Calculations on a chemically disordered alloy of CaMg0.5Fe0.5Si2O6 (C2/c) with r2SCAN+U yield a V/N of 11.2 Å3/atom.